According to r2SCAN+U, tetragonal VBa₂O₄ in I4/mmm, no. 139 has a D_calc of 6.10 g cm⁻³ and an energy relative to competing phases of 21 meV/atom.